Q: What does HSE give for a Ca_Hf-W_Hf pair in monoclinic hafnium oxide (charge +1, spin 1/2, about C1 symmetry, nucleus: O with 3 Hf at 2.04 to 2.16 Å, 2.61 Å from the atom with the most spin) (remark: this charge is never the stable one)?
A: The net p spin on the atom (in its PAW sphere) is 0.081 electrons.